DFT results

[PBE0-D3(BJ)] the gas-phase reaction Nb(NEtMe)5 → Nb(NEtMe)4 + NEtMe: Nb-N distance to the leaving ligand in the reactant = 2.043 Å, total Wiberg-Mayer bond order to the leaving ligand = 0.92, relaxed force constant of the bond that breaks = 247 N/m, Bader charge on the leaving ligand in the reactant = -0.51 e, electronic dissociation energy to unrelaxed fragments = 329 kJ/mol
[PBE0-D3(BJ)] the gas-phase reaction NbF5(NHMe2) → NbF5 + HNMe2: Nb-N distance to the leaving ligand in the reactant = 2.340 Å, total Wiberg-Mayer bond order to the leaving ligand = 0.34, relaxed force constant of the bond that breaks = 113 N/m, Bader charge on the leaving ligand in the reactant = 0.16 e, electronic dissociation energy to unrelaxed fragments = 175 kJ/mol
[PBE0-D3(BJ)] gas-phase reaction NbF5(NMe3) → NbF5 + NMe3: Nb-N distance to the leaving ligand in the reactant = 2.401 Å, total Wiberg-Mayer bond order to the leaving ligand = 0.31, relaxed force constant of the bond that breaks = 95 N/m, Bader charge on the leaving ligand in the reactant = 0.16 e, electronic dissociation energy to unrelaxed fragments = 173 kJ/mol
[PBE0-D3(BJ)] gas-phase reaction NbF5(py) → NbF5 + pyridine, py: pyridine: Nb-N distance to the leaving ligand in the reactant = 2.320 Å, total Wiberg-Mayer bond order to the leaving ligand = 0.34, relaxed force constant of the bond that breaks = 118 N/m, Bader charge on the leaving ligand in the reactant = 0.15 e, electronic dissociation energy to unrelaxed fragments = 166 kJ/mol